DFT results

Task: estimate the r2SCAN+rVV10 result for Zr5RuSb3 in No. 193.
Answer: atomic volume 21.1 Å^3/atom

Task: estimate the r2SCAN+rVV10 result for PbFCl-type calcium fluorochloride.
Answer: magnetization M 0.00 μ_B/atom

Q: What does PBEsol+DMFT at 600 K give for Ba2Y2Mn4O11 in No. 65?
A: The DMFT magnetic-ion character of the band-edge states (lesser of the two edge values, 0 if there is no gap or a broad band defines it) is 66 % and the site-averaged persistent magnetic moment μ_Mn in DMFT is 3.8 μ_B.

Q: What does HSE06 give for KI in Pm-3m?
A: The calculated smallest direct gap is 4.82 eV.
In experiments on KI (rocksalt, Fm-3m), the band gap is 6.0 eV.